Q: What does DFT (LDA) give for a (110) film of AlRu (about 8 Å thick, with Zr for the outermost Al)?
A: The theoretical band gap is 0.00 eV.

Task: estimate the DFT (PBEsol) result for the NbO₂ (100) surface (space group C2/m, no. 12) (d_slab = 12.2 Å).
Answer: surface energy 1.43 J/m2